- Co2PF (R-3m): DFT (LDA) density of states within about 0.2 eV of the Fermi level 0.686 states/eV per atom, mean Fermi velocity 2.725 10⁵ m/s
- NiVMoO7 (P-1): PBE+U lattice constant a 5.583 Å, lattice constant b 6.510 Å, lattice constant c 8.384 Å
- TaTiW2 (Pmmm): WC density of states within about 0.2 eV of the Fermi level 1.229 states/eV per atom, mean Fermi velocity 4.487 10⁵ m/s
- K2MgHfO4 (C2/m): DFT (PBEsol) volume 13.4 Å³ per atom
- HgZn3S4 (Pm), +3% biaxial strain in the (010) plane: DFT (r2SCAN) volume 21.8 Å³ per atom
- Al2TaNbO8 (Cm), (001) plane strained biaxially by -1.5%: HSE06@PBE computed smallest direct gap 5.906 eV
- CsKSn2Cl6 (P4/mmm): DFT (PBEsol) volume 33.2 Å³ per atom
- Mn3Fe3Zr2N2 (P-4m2): DFT (r2SCAN) density of states within about 0.2 eV of the Fermi level 0.446 states/eV per atom